DFT results

Calculations on As on Si's site next to N on C's site in 4H-SiC (P63mc) (in its lowest form at each charge) with hybrid DFT (HSE06) (remark: not checked against measurements) yield a relaxation volume in charge state 0 of 5.2 Å³, a dE_f/dε for biaxial strain in the (001) plane, tension positive, q = 0 of -195 meV/%, a minimum ∂E_form/∂ε over orientations, uniaxial tension along [100] with lateral relaxation, charge state 0 of -129 meV/% and a highest slope of formation energy vs. tensile strain among defect orientations, uniaxial stress along [100], charge 0 of 26 meV/%.